We ran DFT (PBE) on a substitutional Te impurity at the As site (site 4 of 4) in In2Al3As4Sb (Cm, #8) (1 out of 12) (remark: doubtful) and found that its energy of substitution is 0.7 eV.
We ran PET-OMat-S (machine-learned potential) on a La substitutional in hexagonal close-packed yttrium (1 out of 36) and found that its energy of substitution is 0.1 eV.
We ran DFT (r2SCAN) on a substitutional Cu impurity at the Hg site (site 1 of 2) in ordered Cd0.2Hg0.8Te (F222, #22) (1 out of 12) and found that its energy of substitution is 0.5 eV.
When Ge substituting for As in RuSbAs (Pmn21) (under -1% of biaxial strain in the (010) plane (on the ordered crystal's own axes), 1 in 8) is calculated with DFT (PBE), the energy of substitution is 0.7 eV.
We ran DFT (PBEsol) on a substitutional Ge impurity at the Ga site (site 2 of 5) in InGa5As6 (P3m1, #156) (1 out of 20) (remark: doubtful) and found that its energy of substitution is 1.0 eV.
When a substitutional Cd impurity at the Al site in rhombohedral LAO (1 out of 8) is calculated with SevenNet-0 (machine-learned potential), the energy of substitution is 7.6 eV.
When In substituting for Cd in spinel CdCr2O4 (Fd-3m) (1 in 4) is calculated with DFT (PBEsol), the energy of substitution is 0.5 eV.
We ran DFT (LDA) on a substitutional P impurity at the Ge site (next to 4 Ge) in ordered Si0.125Ge0.875 (P-43m, #215) (1 out of 56) (remark: doubtful: it includes the strain energy of another functional's geometry) and found that its energy of substitution is 0.2 eV.
When a substitutional Nb impurity at the Ti site in rutile (titania) (1 out of 8) is calculated with AM05 (remark: doubtful: it includes the strain energy of another functional's geometry), the energy of substitution is 1.2 eV.
When P substituting for V in MgVCrO4 (Imma) (1 in 4) is calculated with DFT (PBEsol), the energy of substitution is 2.7 eV.
When a substitutional Bi impurity at the Si site in TiSiO4 (titanium orthosilicate) (F-43m, #216) (1 out of 4) is calculated with DFT (r2SCAN) (remark: doubtful: it includes the strain energy of another functional's geometry), the energy of substitution is 7.6 eV.
When a substitutional As impurity at the Se site (site 1 of 4) in WMoS2Se2 (Pm, #6) (1 out of 8) is calculated with optB88-vdW (remark: doubtful: it includes the strain energy of another functional's geometry), the energy of substitution is 1.4 eV.
When Ba substituting for La in La2CuSi3 (P-6m2) (1 in 8) is calculated with PET-MAD-S 1.6 (machine-learned potential), the energy of substitution is 1.2 eV.
We ran DFT (PBE) on Al substituting for B in AlB2-type HfB2 (P6/mmm) (under +1.6% of biaxial strain in the (0001) plane, 1 in 16) (remark: doubtful: it includes the strain energy of another functional's geometry) and found that its energy of substitution is 3.7 eV.
When a substitutional Pb impurity at the Zr site in Hf3ZrMo2N6 (R3, #146) (1 out of 4) is calculated with DFT (LDA) (remark: doubtful: it includes the strain energy of another functional's geometry), the energy of substitution is 6.2 eV.
We ran PET-OMAD-S (machine-learned potential) on a substitutional Bi impurity at the Sn site in SnSi3C2Ge2 (R3m, #160) (1 out of 4) and found that its energy of substitution is 1.8 eV.